At the MACE-MPA-0 (machine-learned potential) level, a neutral Mg vacancy defect (site 2 of 5) in tetragonal Mg$_{12}$AuIn$_{3}$ in P4/mmm (pure-element reservoirs, 32-atom supercell) shows a formation energy of 0.7 eV. According to DD-RSH-CAM, the neutral F self-interstitial in monoclinic KH$_{3}$Cu$_{2}$P$_{2}$O$_{8}$F$_{2}$ in C2/m (periodic cell with 36 atoms) (remark: doubtful: the moment doesn't fit the electron count, so bands are partly filled on this k-mesh) has a theoretical largest eigenvalue gap in the neighborhood of the Fermi level of 6.660 eV, a theoretical HOMO-LUMO gap of 0.000 eV, a M$_{tot}$ per cell of 2 μ_B and a highest spin moment of any atom of 0.973 μ_B. At the HSE level, Ag replacing Cd in trigonal NaCuCdS$_{2}$ in P3m1 (site fraction 1/9) shows a theoretical largest eigenvalue gap in the neighborhood of the Fermi level of 1.380 eV and a theoretical HOMO-LUMO gap of 0.000 eV. At the TM level, AgNi5Te8 in I-4m2 shows a density of states within about 0.4 eV of the Fermi energy of 0.649 states/eV per atom. At the MACE-MPA-0 (machine-learned potential) level, K2Li4SbAs in Pmm2 shows a ΔE$_{f}$ of -0.6 eV/atom. According to r2SCAN+SOC, Hf replacing Sc in tetragonal ScCu$_{6}$Si$_{2}$ in P4/mmm (site fraction 1/4) (remark: doubtful: it includes the strain energy of another functional's geometry) has a ΔE$_{sub}$ of 0.4 eV. According to GGA-PBEsol, monoclinic Cu$_{2}$NiAg$_{3}$Al$_{2}$ in Pm has a density of states within about 0.4 eV of the Fermi energy of 0.365 states/eV per atom and a mixing energy relative to Cu$_{3}$Ag$_{3}$Al$_{2}$ and Ni$_{3}$Ag$_{3}$Al$_{2}$ in the Pmm2 structure of -5.741 meV atom⁻¹. According to r²SCAN, HfTi3Mo2C4N2 in C2 (remark: doubtful: the cell and its end members may not have kept one structure) has a mixing energy relative to Hf$_{2}$MoC$_{2}$N and Ti$_{2}$MoC$_{2}$N in the Imm2 structure of 6.860 meV atom⁻¹.